First-principles data

ZrTiSe4 [P2/m, monoclinic], freestanding sheet, 2-layer by LDA => cleavage energy 0.28 J/m2
SrCaAsI [Pmm2], neutral Ca vacancy, 32-atom cell, from the pure elements by r²SCAN => formation energy E_f 2.71 eV
NaBiTiSnO6 [R3, rhombohedral] by PBEsol => volume per atom 12.2 Å³/atom
Sn2GeSi21 [Cm] by PBEsol => mixing enthalpy with respect to Cm SnSi7 and Cm GeSi7 -2.020 meV atom⁻¹